Relaxed structures from a DFT study of Ta on Ga's site in Ga3AlAs4 (P-43m)

They can include metastable forms and reference structures, such as a clean host or a free molecule. Learned potentials proposed many of the starting structures, and made any amorphous part.

A periodic cell (Al6As24Ga17Ta, charge +2), relaxed in r2SCAN with forces of up to 0.13 eV/Å left:
48
Lattice="-5.6712 -5.6712 5.6712 -5.6712 5.6712 5.6712 -5.6712 0 -11.3425" pbc="T T T"
As -7.099 1.413 -7.091
Ga -8.463 -2.787 -5.71
Al -5.622 -0.007 -5.656
Ga -8.548 2.884 -5.632
As -7.065 -1.415 -4.257
As -9.926 1.414 -4.251
As -9.92 -4.249 -4.244
As -4.246 1.419 -4.237
Ga -8.446 0.041 -2.878
Ta -11.345 -2.806 -2.827
Ga -2.832 -0.02 -2.836
Ga -11.338 2.847 -2.837
Ga -5.662 2.832 -2.824
As -9.89 -1.394 -1.396
As -4.245 -1.423 -1.414
As -12.753 1.422 -1.419
As -7.071 1.416 -1.405
As -9.92 4.24 -1.411
Ga -8.457 -2.884 0.044
Al -11.365 0.028 0.027
Al -5.66 -0.013 -0.007
Al -0.047 -0.007 -0.014
Ga -8.498 2.823 0.004
As -12.745 -1.421 1.422
As -7.078 -1.407 1.417
As -9.908 1.409 1.419
As -4.272 1.42 1.424
As -7.091 4.247 1.412
Ga -5.673 -2.841 2.823
Ga -8.504 -0.015 2.835
Ga -2.87 -0.042 2.784
Ga -11.313 2.834 2.831
Ga -5.694 2.833 2.837
Ga -14.139 -0.038 2.89
As -7.09 -4.251 4.237
As -12.735 1.424 4.247
As -9.931 -1.404 4.253
As -4.267 -1.423 4.254
As -7.099 1.409 4.251
As -4.277 4.258 4.257
Ga -8.555 -2.886 5.623
Al -5.647 0.026 5.646
Al -11.351 -0.011 5.677
Ga -8.511 2.822 5.664
As -7.119 -1.401 7.071
As -9.935 1.415 7.077
As -7.089 4.238 7.082
Ga -8.559 0.042 8.55

A periodic cell (Al6As24Ga17Ta, atomic moments summing to 1.3 μB), relaxed in r2SCAN with forces of up to 0.13 eV/Å left:
48
Lattice="-5.6712 -5.6712 5.6712 -5.6712 5.6712 5.6712 -5.6712 0 -11.3425" pbc="T T T"
As -7.136 1.36 -7.042
Ga -8.477 -2.838 -5.689
Al -5.662 -0.021 -5.65
Ga -8.534 2.832 -5.653
As -9.878 -4.306 -4.295
As -7.082 -1.428 -4.241
As -9.933 1.414 -4.24
Ta -11.344 -2.834 -2.833
Ga -5.664 -2.832 -2.819
Ga -8.476 0.022 -2.837
Ga -2.832 -0.005 -2.836
Ga -11.34 2.844 -2.834
As -9.876 -1.371 -1.367
As -4.249 -1.414 -1.41
As -12.748 1.416 -1.428
As -7.066 1.43 -1.418
As -9.918 4.254 -1.417
Ga -8.473 -2.84 0.022
Al -11.337 0.026 0.02
Al -5.667 0 0
Ga -8.5 2.836 -0.006
As -9.911 -4.259 1.415
As -12.743 -1.432 1.403
As -7.079 -1.407 1.431
As -1.419 -1.419 1.418
As -9.918 1.437 1.43
As -4.255 1.412 1.414
As -7.087 4.256 1.411
Ga -11.326 -2.837 2.822
Ga -5.683 -2.836 2.848
Ga -14.144 -0.029 2.834
Ga -8.504 0.008 2.834
Ga -2.865 -0.033 2.838
Ga -5.669 2.839 2.819
As -9.931 -1.407 4.238
As -7.088 1.435 4.239
As -4.256 4.246 4.244
As -7.097 -4.258 4.255
As -4.269 -1.432 4.271
As -12.75 1.413 4.258
Ga -8.535 -2.839 5.645
Al -11.342 0 5.671
Al -5.673 0.026 5.654
Ga -8.505 2.835 5.674
Al -5.678 5.652 5.653
As -7.137 -1.371 7.04
As -9.942 1.433 7.087
Ga -8.535 0.025 8.507

A periodic cell (Al6As24Ga17Ta, charge -4), relaxed in r2SCAN with forces of up to 0.15 eV/Å left:
48
Lattice="-5.6712 -5.6712 5.6712 -5.6712 5.6712 5.6712 -5.6712 0 -11.3425" pbc="T T T"
Ga -8.505 -0.016 -8.434
As -7.024 1.56 -7.254
As -9.96 4.194 -7.039
Al -5.745 0.086 -5.76
Ga -8.565 -2.868 -5.652
Ga -8.486 2.76 -5.694
Al -11.036 -0.377 -5.284
As -7.132 -1.354 -4.289
As -10.071 -4.127 -4.226
As -9.853 1.454 -4.192
Ta -11.912 -2.217 -3.448
Ga -5.691 -2.783 -2.887
Ga -2.863 0.009 -2.916
Ga -11.346 2.87 -2.869
Ga -8.505 0.021 -2.746
Ga -13.518 -0.631 -2.202
As -7.108 -4.218 -1.466
As -10.039 -1.439 -1.549
As -9.931 4.311 -1.451
As -4.242 -1.402 -1.447
As -7.028 1.481 -1.44
As -12.68 1.506 -1.328
Ga -8.578 -2.774 -0.092
Al -16.971 0.011 -0.014
Al -11.234 0.042 -0.006
Al -5.691 -0.009 -0.012
Ga -8.485 2.877 -0.027
As -12.772 -1.362 1.345
As -7.049 4.317 1.339
As -9.972 -4.21 1.364
As -7.174 -1.378 1.396
As -1.445 -1.391 1.379
As -4.301 1.334 1.447
As -9.864 1.466 1.445
Ga -5.681 -2.843 2.703
Ga -14.236 0.09 2.739
Ga -11.312 -2.687 2.813
Ga -5.705 2.828 2.823
Ga -8.497 0.042 2.951
As -7.051 -4.325 4.141
As -4.254 -1.483 4.205
As -9.853 -1.482 4.312
As -6.929 1.356 4.337
Al -11.251 0.079 5.589
Ga -8.509 2.754 5.65
Ga -7.884 -3.412 6.26
As -7.763 -0.84 6.555
As -9.876 1.373 7.145

A periodic cell (Al6As24Ga17Ta, charge -4, atomic moments summing to 1.1 μB), relaxed in r2SCAN with forces of up to 0.11 eV/Å left:
48
Lattice="-5.6712 -5.6712 5.6712 -5.6712 5.6712 5.6712 -5.6712 0 -11.3425" pbc="T T T"
Ga -8.542 -0.027 -8.414
As -7.044 1.539 -7.237
As -9.946 4.197 -7.065
Al -5.724 0.085 -5.763
Ga -8.543 2.719 -5.693
Ga -8.56 -2.863 -5.633
Al -11.305 -0.152 -5.536
As -7.115 -1.349 -4.292
As -10.017 -4.189 -4.213
As -9.93 1.386 -4.202
Ta -11.748 -2.307 -3.357
Ga -5.683 -2.772 -2.88
Ga -2.841 0.016 -2.899
Ga -11.368 2.857 -2.86
Ga -8.519 -0.004 -2.763
Ga -13.46 -0.714 -2.217
As -7.09 -4.218 -1.463
As -9.992 -1.453 -1.479
As -7.044 1.476 -1.459
As -9.929 4.299 -1.458
As -4.239 -1.389 -1.447
As -12.719 1.482 -1.344
Ga -8.528 -2.79 -0.051
Al -16.965 0.006 -0.03
Al -11.262 0.04 -0.004
Al -5.681 0.013 -0.02
Ga -8.486 2.879 -0.032
As -12.78 -1.407 1.329
As -7.044 4.34 1.315
As -9.958 -4.215 1.374
As -1.448 -1.385 1.39
As -7.155 -1.349 1.409
As -4.273 1.364 1.425
As -9.882 1.48 1.432
Ga -5.686 -2.83 2.715
Ga -11.307 -2.686 2.806
Ga -14.184 0.053 2.752
Ga -5.678 2.87 2.769
Ga -8.536 0.043 2.926
As -7.055 -4.297 4.17
As -9.855 -1.471 4.305
As -4.296 -1.481 4.263
As -6.979 1.438 4.257
Al -11.23 0.098 5.588
Ga -8.537 2.778 5.67
Ga -7.782 -3.422 6.362
As -7.755 -0.879 6.603
As -9.874 1.388 7.163

A periodic cell (Al6As24Ga17Ta, charge -3, atomic moments summing to 0.6 μB), relaxed in r2SCAN with forces of up to 0.19 eV/Å left:
48
Lattice="-5.6712 -5.6712 5.6712 -5.6712 5.6712 5.6712 -5.6712 0 -11.3425" pbc="T T T"
As -7.069 -1.376 -9.916
Ga -8.466 0.056 -8.458
As -6.96 1.502 -7.161
As -9.893 -1.394 -7.042
Ga -8.447 2.813 -5.756
Ga -8.482 -2.931 -5.686
Al -5.711 0.005 -5.67
Al -11.281 -5.592 -5.61
As -9.96 1.501 -4.37
As -7.064 -1.47 -4.308
As -12.638 -1.457 -4.191
As -4.286 1.336 -4.172
As -9.951 -4.143 -4.138
Ga -9.19 -0.637 -3.472
Ga -5.673 -2.79 -2.785
Ga -2.799 -0.002 -2.788
Ga -11.306 2.868 -2.838
Ga -5.649 2.825 -2.736
Ta -10.816 -2.316 -2.326
As -12.762 1.413 -1.495
As -7.135 1.36 -1.517
As -15.56 -1.352 -1.41
As -9.883 4.288 -1.414
As -4.278 -1.348 -1.344
As -9.374 -0.89 -0.916
Ga -9.16 -3.451 -0.633
Al -11.421 0.026 -0.003
Ga -8.448 2.791 -0.042
Al -5.755 0.088 0.059
As -7.143 -1.49 1.32
As -12.72 -1.483 1.392
As -4.224 1.45 1.437
As -9.968 1.475 1.441
As -7.078 4.271 1.422
Ga -14.139 -0.03 2.725
Ga -8.449 -0.002 2.743
Ga -5.688 -2.7 2.827
Ga -5.638 2.881 2.849
As -12.704 1.337 4.219
As -7.116 1.469 4.211
As -7.035 -4.215 4.272
As -9.843 -1.377 4.252
Al -5.742 0.04 5.645
Ga -8.445 -2.793 5.716
Al -11.3 -0.002 5.677
Ga -8.511 2.866 5.676
As -9.94 1.466 7.105
Ga -8.478 -0.018 8.41

A periodic cell (Al6As24Ga17Ta, charge -1, atomic moments summing to 0.7 μB), relaxed in r2SCAN with forces of up to 0.13 eV/Å left:
48
Lattice="-5.6712 -5.6712 5.6712 -5.6712 5.6712 5.6712 -5.6712 0 -11.3425" pbc="T T T"
Ga -8.512 -0.036 -8.472
As -9.938 -1.439 -7.069
As -7.103 1.381 -7.041
Ga -8.471 -2.851 -5.687
Al -5.656 -0.025 -5.658
Ga -8.527 2.83 -5.661
As -9.9 -4.289 -4.303
As -12.753 4.25 -4.253
As -7.067 -1.432 -4.249
As -9.923 1.412 -4.244
Ta -11.336 -2.833 -2.838
Ga -8.473 0.007 -2.83
Ga -2.824 -0.007 -2.838
Ga -11.332 2.833 -2.841
As -9.89 -1.388 -1.381
As -4.247 -1.417 -1.414
As -12.743 1.412 -1.438
As -7.054 1.43 -1.427
As -9.914 4.251 -1.426
Ga -8.468 -2.84 0
Al -11.333 0.02 0.003
Al -5.662 -0.001 0.001
Ga -8.492 2.836 -0.017
As -9.894 -4.269 1.405
As -12.73 -1.436 1.397
As -7.079 -1.412 1.426
As -9.91 1.43 1.42
As -4.244 1.393 1.419
As -7.076 4.251 1.411
Ga -11.313 -2.844 2.809
Ga -14.154 -0.028 2.798
Ga -8.5 0.001 2.831
Ga -11.33 2.829 2.846
Ga -5.658 2.826 2.815
Ga -5.688 -2.836 2.855
As -9.925 -1.413 4.237
As -12.745 1.397 4.246
As -7.082 1.428 4.239
As -4.255 4.244 4.239
As -7.102 -4.263 4.261
Ga -8.531 -2.834 5.662
Al -11.338 0 5.665
Al -5.664 0.018 5.66
Ga -8.499 2.836 5.676
Al -5.671 5.647 5.651
As -7.109 -1.387 7.045
As -9.948 1.441 7.086
Ga -8.526 0.017 8.482

A periodic cell (Al6As24Ga17Ta, charge -1, atomic moments summing to 1.8 μB), relaxed in r2SCAN with forces of up to 0.12 eV/Å left:
48
Lattice="-5.6712 -5.6712 5.6712 -5.6712 5.6712 5.6712 -5.6712 0 -11.3425" pbc="T T T"
As -7.086 -1.407 -9.922
As -9.947 -1.446 -7.063
As -7.204 1.325 -6.985
Ga -8.466 -2.853 -5.697
Al -11.343 0.008 -5.666
Al -5.674 -0.025 -5.639
Ga -8.548 2.844 -5.647
As -9.861 -4.28 -4.307
As -7.095 -1.432 -4.238
As -9.934 1.413 -4.231
Ta -11.383 -2.932 -2.79
Ga -5.674 -2.833 -2.825
Ga -8.483 0.016 -2.818
Ga -2.835 0.002 -2.836
Ga -11.336 2.836 -2.836
As -9.896 -1.399 -1.416
As -4.256 -1.411 -1.411
As -12.733 1.407 -1.45
As -7.063 1.454 -1.419
As -9.92 4.269 -1.423
Ga -8.489 -2.819 0
Al -11.321 0.004 -0.015
Al -5.67 0.018 -0.002
Ga -8.504 2.851 -0.005
As -9.911 -4.254 1.408
As -12.732 -1.43 1.394
As -7.079 -1.402 1.423
As -9.923 1.436 1.422
As -4.254 1.415 1.417
As -7.081 4.265 1.409
Ga -11.316 -2.829 2.825
Ga -5.689 -2.837 2.848
Ga -14.145 -0.019 2.811
Ga -8.498 0.022 2.831
Ga -2.881 -0.042 2.844
Ga -5.667 2.844 2.823
As -9.92 -1.396 4.243
As -7.077 1.436 4.243
As -7.102 -4.256 4.261
As -12.754 1.412 4.257
Ga -8.516 -2.816 5.667
Al -11.336 0.014 5.669
Ga -8.5 2.847 5.669
As -7.089 -1.399 7.067
As -9.938 1.445 7.085
Ga -8.512 0.009 8.478
As -9.924 -1.415 9.911
Al -11.332 -0.004 11.33

A periodic cell (Al6As24Ga17Ta, charge +1, atomic moments summing to 0.7 μB), relaxed in r2SCAN with forces of up to 0.14 eV/Å left:
48
Lattice="-5.6712 -5.6712 5.6712 -5.6712 5.6712 5.6712 -5.6712 0 -11.3425" pbc="T T T"
As -7.132 1.368 -7.084
Ga -8.468 -2.813 -5.701
Al -5.63 -0.014 -5.665
Ga -8.529 2.857 -5.648
As -9.871 -4.298 -4.261
As -7.063 -1.421 -4.261
As -9.923 1.416 -4.254
Ga -8.438 0.045 -2.871
Ta -11.335 -2.826 -2.833
Ga -2.823 -0.02 -2.841
Ga -11.334 2.843 -2.839
As -9.85 -1.374 -1.411
As -4.243 -1.423 -1.422
As -12.748 1.417 -1.424
As -7.053 1.428 -1.421
As -9.909 4.238 -1.416
Ga -8.461 -2.87 0.022
Al -11.343 0.015 0.009
Al -5.66 -0.01 -0.011
Al -0.027 -0.014 -0.012
Ga -8.484 2.826 -0.004
As -9.904 -4.262 1.419
As -12.73 -1.433 1.408
As -7.081 -1.41 1.413
As -9.901 1.412 1.411
As -4.263 1.408 1.42
As -7.077 4.246 1.413
Ga -11.312 -2.841 2.829
Ga -5.689 -2.839 2.831
Ga -2.872 -0.053 2.808
Ga -8.496 -0.008 2.831
Ga -11.315 2.828 2.828
Ga -5.674 2.833 2.836
Ga -14.129 -0.047 2.86
As -7.092 -4.26 4.247
As -9.918 -1.411 4.246
As -12.732 1.411 4.247
As -7.088 1.413 4.248
As -4.273 -1.438 4.26
As -4.259 4.257 4.256
Ga -8.541 -2.871 5.64
Al -11.336 -0.009 5.673
Al -5.656 0.014 5.657
Ga -8.506 2.825 5.66
As -7.146 -1.381 7.077
As -9.943 1.435 7.08
As -7.089 4.238 7.081
Ga -8.556 0.048 8.526

A periodic cell (Al6As24Ga17Ta, charge -2, atomic moments summing to 1.3 μB), relaxed in r2SCAN with forces of up to 0.11 eV/Å left:
48
Lattice="-5.6712 -5.6712 5.6712 -5.6712 5.6712 5.6712 -5.6712 0 -11.3425" pbc="T T T"
As -7.061 -1.389 -9.91
Ga -8.491 0.025 -8.482
As -7.029 1.465 -7.122
As -9.877 -1.409 -7.046
Ga -8.364 -2.9 -5.748
Al -5.68 0.022 -5.662
Ga -8.445 2.866 -5.697
As -9.844 -4.236 -4.308
As -7.066 -1.419 -4.266
As -9.893 1.474 -4.313
As -4.267 1.412 -4.189
Ga -9.337 -0.813 -3.526
Ga -11.28 2.845 -2.858
Ga -5.678 -2.781 -2.791
Ta -11.144 -2.631 -2.819
Ga -2.833 0.003 -2.809
Ga -5.717 2.802 -2.725
As -7.212 1.317 -1.536
As -12.672 1.357 -1.506
As -7.091 -4.237 -1.398
As -15.565 -1.387 -1.435
As -4.268 -1.362 -1.359
As -9.909 4.269 -1.386
As -9.757 -1.298 -1.121
Al -16.972 0.014 0.007
Al -5.732 0.124 -0.03
Ga -8.416 2.803 -0.048
Ga -8.457 -2.863 0.132
Al -11.324 0.042 0.078
As -12.722 -1.411 1.447
As -4.24 1.436 1.419
As -7.079 4.299 1.407
As -7.033 -1.376 1.462
As -9.923 1.504 1.453
Ga -14.177 -0.012 2.826
Ga -8.514 0.041 2.822
Ga -5.65 2.887 2.807
Ga -5.637 -2.789 2.881
As -9.913 -1.384 4.248
As -7.087 1.482 4.202
As -7.07 -4.24 4.266
Al -5.666 0.083 5.632
Ga -8.505 -2.805 5.667
Al -11.324 0.038 5.671
Ga -8.487 2.874 5.671
As -7.076 -1.351 7.003
As -9.921 1.472 7.091
Ga -8.498 0.002 8.441

A periodic cell (Al12As48Ga35Ta, charge -1, atomic moments summing to 1.8 μB), relaxed in r2SCAN with forces of up to 0.12 eV/Å left:
96
Lattice="5.6712 11.3425 5.6712 5.6712 5.6712 -11.3425 -5.6712 11.3425 -5.6712" pbc="T T T"
As 1.42 18.384 -15.589
Ga 2.833 11.338 -14.171
Ga 0 14.176 -14.168
Ga 2.836 22.686 -14.155
As 1.419 15.592 -12.756
As 4.235 18.423 -12.754
Al 5.66 17.006 -11.35
Ga -2.838 14.169 -11.329
Ga 2.83 14.161 -11.343
Al 0 16.985 -11.329
Ga 2.847 19.865 -11.323
Al 5.679 22.679 -11.327
As 4.17 10.002 -10.002
As 1.393 12.772 -9.926
As 7.083 12.753 -9.926
As -1.421 15.578 -9.902
As 4.247 15.594 -9.927
As 1.411 18.428 -9.937
As 7.076 18.421 -9.927
As 4.274 21.276 -9.899
Ta 5.604 8.537 -8.541
Ga -2.826 11.34 -8.501
Ga 2.808 11.365 -8.503
Ga -0.016 14.162 -8.496
Ga 5.668 14.169 -8.506
Ga 2.829 17.014 -8.509
Ga 5.674 19.847 -8.5
Ga 2.841 22.685 -8.498
As 1.42 9.913 -7.094
As 7.108 9.926 -7.061
As -1.396 12.741 -7.078
As 4.257 12.755 -7.079
As 1.412 15.592 -7.094
As 7.086 15.592 -7.088
As 4.259 18.421 -7.086
As 9.924 18.413 -7.081
As 1.411 21.262 -7.095
As 7.075 21.268 -7.096
As 4.256 24.1 -7.077
As 4.248 7.021 -7.042
Ga -2.822 8.5 -5.667
Ga 2.816 8.467 -5.664
Al 0.01 11.313 -5.673
Al 5.684 11.332 -5.664
Ga -2.843 14.134 -5.666
Ga 2.831 14.169 -5.673
Ga 8.511 14.167 -5.667
Al -0.012 16.989 -5.669
Al 5.671 17 -5.664
Ga 2.831 19.837 -5.675
Ga 8.482 19.837 -5.689
Al 5.672 22.676 -5.666
As -1.387 9.9 -4.259
As 4.24 9.918 -4.262
As 1.409 12.752 -4.258
As -1.434 15.587 -4.251
As 4.251 15.585 -4.251
As 1.409 18.416 -4.267
As 7.084 18.415 -4.253
As 4.249 21.26 -4.258
As 1.408 7.065 -4.235
As 7.082 12.758 -4.247
As 9.917 15.59 -4.25
Ga -2.827 11.315 -2.851
Ga 2.833 5.648 -2.822
Ga 0.002 8.48 -2.839
Ga 5.664 8.494 -2.843
Ga 2.826 11.326 -2.835
Ga -0.014 14.161 -2.831
Ga 5.659 14.156 -2.824
Ga 2.832 17.003 -2.835
Ga 8.489 16.986 -2.81
Ga 0.012 19.837 -2.836
Ga 5.67 19.837 -2.837
As 1.414 4.239 -1.408
As -1.414 7.089 -1.421
As 4.252 7.08 -1.411
As 1.407 9.914 -1.418
As 4.244 12.741 -1.412
As 1.409 15.591 -1.419
As 7.061 15.573 -1.407
As -1.397 18.432 -1.411
As 4.255 18.418 -1.417
As 1.424 21.255 -1.427
Al 0 5.675 -0.015
Ga 2.831 8.495 0.005
Al 5.671 11.328 0.004
Ga 2.827 14.164 0.003
Al 5.663 17 0.012
Al 0.012 22.659 0.001
As 4.255 9.915 1.419
As 7.08 12.749 1.421
As 4.243 15.585 1.422
As 1.42 18.436 1.42
Ga 2.835 11.335 2.836
Ga 5.667 14.164 2.847

A periodic cell (Al12As48Ga35Ta, charge +2), relaxed in r2SCAN with forces of up to 0.10 eV/Å left:
96
Lattice="5.6712 11.3425 5.6712 5.6712 5.6712 -11.3425 -5.6712 11.3425 -5.6712" pbc="T T T"
Ga 2.877 16.965 -14.121
As 4.245 12.76 -12.762
As 1.408 15.575 -12.752
As 4.261 24.113 -12.748
Ga 2.854 14.183 -11.327
Al 0.031 16.993 -11.316
Ga 2.887 19.802 -11.284
As 4.218 9.943 -9.94
As 1.41 12.769 -9.934
As -1.421 15.596 -9.932
As 4.258 15.611 -9.919
As 1.409 18.433 -9.906
As 4.262 21.285 -9.914
As 7.086 24.1 -9.924
Ta 5.666 8.515 -8.508
Ga 0.004 14.194 -8.498
Ga 5.672 14.2 -8.502
Ga 2.843 17.017 -8.493
Ga 5.67 19.835 -8.506
Ga 2.827 22.683 -8.497
Ga 5.667 25.501 -8.508
Ga 2.784 11.401 -8.445
As 4.219 7.082 -7.079
As 1.388 9.928 -7.087
As 7.116 9.94 -7.077
As -1.418 12.753 -7.096
As 4.258 12.784 -7.079
As 1.417 15.607 -7.083
As 7.085 15.61 -7.085
As 4.25 18.44 -7.082
As 1.414 21.276 -7.078
As 7.076 21.286 -7.095
As 4.253 24.098 -7.088
Al -0.006 11.359 -5.654
Ga -2.788 14.239 -5.725
Ga 2.827 14.195 -5.658
Ga 8.488 14.177 -5.682
Al 0.011 17.033 -5.673
Al 5.655 17.012 -5.678
Al 11.303 16.99 -5.697
Ga 8.45 19.797 -5.733
Ga 2.829 19.853 -5.669
Al 5.66 22.685 -5.665
Ga 2.836 25.513 -5.677
Ga 2.784 8.567 -5.615
Al 5.64 11.374 -5.641
As -1.419 9.92 -4.257
As -4.228 12.754 -4.266
As 1.416 12.767 -4.25
As -1.397 15.603 -4.254
As 4.251 15.606 -4.253
As 9.923 15.579 -4.258
As 7.063 18.437 -4.253
As 4.243 21.276 -4.256
As 1.407 7.082 -4.248
As 4.255 9.938 -4.235
As 7.092 12.762 -4.25
As 1.417 18.439 -4.249
Ga 8.449 16.961 -2.888
Ga -2.787 17.073 -2.887
Ga 2.853 5.686 -2.836
Ga 0.008 8.518 -2.819
Ga 5.673 8.519 -2.817
Ga 2.831 11.362 -2.821
Ga 0.023 14.191 -2.828
Ga 5.657 14.178 -2.843
Ga 2.832 17.02 -2.836
Ga -0.001 19.858 -2.842
Ga 5.64 19.853 -2.839
Ga 2.822 22.69 -2.844
As 1.41 4.264 -1.439
As 4.257 7.098 -1.412
As 1.419 9.937 -1.41
As -1.398 12.767 -1.418
As 4.254 12.769 -1.411
As 1.423 15.609 -1.41
As 7.077 15.59 -1.407
As 4.242 18.436 -1.415
As 1.416 21.275 -1.413
Al 0.034 5.706 -0.028
Ga 2.848 8.525 -0.003
Al 0.01 11.346 0.012
Al 5.668 11.351 -0.002
Ga 2.836 14.185 0
Al 0.005 17.014 -0.002
Al 5.66 17.023 -0.008
Ga 2.825 19.847 0.003
As 1.413 7.113 1.414
As 4.26 9.935 1.416
As 1.422 12.766 1.417
As 7.085 12.764 1.411
As 4.254 15.606 1.409
Ga 2.828 11.336 2.824
Ga 5.668 14.183 2.811
Ga 2.837 17.011 2.826
As 4.257 12.76 4.233

A periodic cell (Al12As48Ga35Ta, atomic moments summing to 1.3 μB), relaxed in r2SCAN:
96
Lattice="5.6712 11.3425 5.6712 5.6712 5.6712 -11.3425 -5.6712 11.3425 -5.6712" pbc="T T T"
Ga 0.001 14.177 -14.175
As 1.416 15.595 -12.755
Ga 2.837 14.179 -11.341
Al -0.001 16.996 -11.324
Al 5.67 17.012 -11.341
Ga 2.856 19.848 -11.321
As 4.213 9.959 -9.962
As 1.403 12.771 -9.933
As -1.421 15.587 -9.917
As 4.256 15.596 -9.924
As 1.416 18.428 -9.923
As 7.087 18.425 -9.925
As 4.266 21.272 -9.914
As 7.087 24.1 -9.924
Ta 5.669 8.506 -8.508
Ga -2.833 11.34 -8.508
Ga 2.809 11.362 -8.506
Ga -0.001 14.179 -8.506
Ga 5.671 14.176 -8.504
Ga 2.834 17.01 -8.505
Ga 5.671 19.841 -8.505
Ga 2.834 22.684 -8.503
As 4.214 7.047 -7.052
As 1.412 9.922 -7.086
As 7.123 9.961 -7.052
As -1.401 12.749 -7.097
As 4.252 12.757 -7.087
As 1.416 15.595 -7.086
As 7.087 15.595 -7.085
As 4.253 18.425 -7.087
As 9.922 18.426 -7.088
As 1.413 21.267 -7.087
As 7.074 21.27 -7.097
As 4.253 24.102 -7.087
Ga -2.834 8.503 -5.669
Al 0.004 11.338 -5.668
Al 5.67 11.359 -5.653
Ga -2.813 14.175 -5.694
Ga 2.833 14.174 -5.672
Ga 8.507 14.176 -5.669
Al -0.001 17.009 -5.674
Al 5.669 17.01 -5.671
Ga 2.834 19.846 -5.674
Ga 8.479 19.842 -5.69
Al 5.667 22.684 -5.671
Ga 2.813 8.504 -5.649
As -1.403 9.913 -4.256
As 4.253 9.926 -4.254
As -4.217 12.718 -4.292
As 1.415 12.757 -4.253
As -1.414 15.595 -4.256
As 4.25 15.595 -4.257
As 9.926 15.592 -4.255
As 1.419 18.421 -4.262
As 7.082 18.422 -4.252
As 4.253 21.266 -4.258
As 1.404 7.079 -4.238
As 7.086 12.769 -4.241
Ga 0 2.832 -2.832
Ga 2.835 5.667 -2.831
Ga 0.002 8.505 -2.827
Ga 5.669 8.505 -2.836
Ga -2.813 11.32 -2.832
Ga 2.832 11.337 -2.834
Ga 0.002 14.177 -2.833
Ga 5.655 14.173 -2.831
Ga -2.812 17.033 -2.836
Ga 2.836 17.01 -2.834
Ga 8.482 16.982 -2.834
Ga 0.01 19.847 -2.848
Ga 5.668 19.847 -2.837
As 1.415 4.253 -1.414
As -1.422 7.094 -1.423
As 4.253 7.086 -1.415
As 1.416 9.924 -1.411
As -1.414 12.758 -1.415
As 4.245 12.751 -1.412
As 1.417 15.596 -1.413
As 7.066 15.582 -1.408
As -1.401 18.443 -1.416
As 4.253 18.428 -1.416
As 1.421 21.257 -1.427
Al -0.001 5.686 -0.014
Ga 2.835 8.504 0.003
Al 5.669 11.34 0.001
Ga 2.834 14.175 0.004
Ga 8.503 14.174 0.001
Al 0.002 17.014 0
Al 5.665 17.013 0.004
Al -0.001 22.663 -0.019
As 1.416 7.087 1.418
As 4.255 9.924 1.415
As 7.086 12.756 1.418
As 4.254 15.594 1.419
Ga 2.835 11.338 2.835
Ga 2.834 17.01 2.835

A periodic cell (Al12As48Ga35Ta, charge -1, atomic moments summing to 1.8 μB), relaxed in r2SCAN:
96
Lattice="5.6712 11.3425 5.6712 5.6712 5.6712 -11.3425 -5.6712 11.3425 -5.6712" pbc="T T T"
Ga -0.002 14.176 -14.174
As 4.245 12.761 -12.761
As 1.415 15.594 -12.756
As 4.248 18.421 -12.753
Ga 2.826 14.173 -11.34
Al -0.005 16.997 -11.328
Al 5.661 17.002 -11.344
Ga 2.846 19.852 -11.324
As 4.217 9.951 -9.959
As 7.084 12.746 -9.924
As 1.396 12.762 -9.931
As -1.427 15.587 -9.916
As 4.251 15.586 -9.923
As 1.415 18.419 -9.923
As 7.075 18.415 -9.923
As 4.265 21.27 -9.915
As 7.089 24.097 -9.922
Ta 5.67 8.489 -8.506
Ga -2.828 11.334 -8.503
Ga 2.814 11.355 -8.511
Ga -0.007 14.175 -8.513
Ga 5.667 14.167 -8.503
Ga 2.83 17.003 -8.505
Ga 8.503 17.003 -8.509
Ga 5.664 19.842 -8.505
Ga 2.831 22.683 -8.501
Ga 8.503 22.677 -8.505
As 1.415 9.916 -7.087
As -1.4 12.748 -7.097
As 4.248 12.751 -7.081
As 1.409 15.586 -7.087
As 7.087 15.584 -7.083
As 4.252 18.416 -7.087
As 9.919 18.413 -7.085
As 1.412 21.257 -7.085
As 7.068 21.262 -7.095
As 4.249 24.096 -7.085
As 4.213 7.043 -7.047
As 7.11 9.956 -7.048
Ga -2.832 8.5 -5.669
Ga 2.811 8.487 -5.654
Al 0.004 11.332 -5.675
Al 5.662 11.347 -5.654
Ga -2.824 14.159 -5.683
Ga 2.829 14.172 -5.67
Ga 8.51 14.168 -5.665
Al -0.008 16.996 -5.668
Al 5.671 17.004 -5.668
Ga 2.833 19.838 -5.673
Ga 8.485 19.84 -5.685
Al 5.659 22.679 -5.671
As -1.402 9.91 -4.259
As 4.246 9.914 -4.254
As -4.227 12.705 -4.3
As 1.415 12.745 -4.251
As -1.42 15.583 -4.251
As 4.252 15.587 -4.253
As 9.921 15.589 -4.253
As 1.411 18.414 -4.26
As 7.086 18.414 -4.252
As 4.253 21.255 -4.255
As 1.397 7.072 -4.236
As 7.08 12.759 -4.243
Ga 2.827 5.661 -2.828
Ga -0.008 8.497 -2.831
Ga 5.665 8.498 -2.838
Ga -2.825 11.323 -2.842
Ga 2.83 11.324 -2.831
Ga -0.006 14.164 -2.831
Ga 5.658 14.166 -2.826
Ga -2.823 17.019 -2.827
Ga 2.832 17.004 -2.835
Ga 8.486 16.982 -2.822
Ga 0.009 19.841 -2.841
Ga 5.67 19.838 -2.835
As 1.414 4.244 -1.408
As 4.253 7.076 -1.411
As 1.409 9.913 -1.411
As 4.246 12.742 -1.41
As 1.415 15.585 -1.413
As 7.061 15.576 -1.401
As -1.402 18.433 -1.414
As 4.252 18.417 -1.414
As 1.422 21.251 -1.427
Al -0.007 5.675 -0.011
Ga 2.831 8.494 0.005
Al 5.671 11.334 0.004
Ga 2.828 14.163 0.007
Ga 8.5 14.17 0.006
Al 0.007 17.011 0.002
Al 5.659 17.003 0.011
Al -0.004 22.655 -0.016
As 4.256 9.914 1.415
As 7.087 12.746 1.425
As 4.25 15.58 1.423
Ga 5.668 14.165 2.847
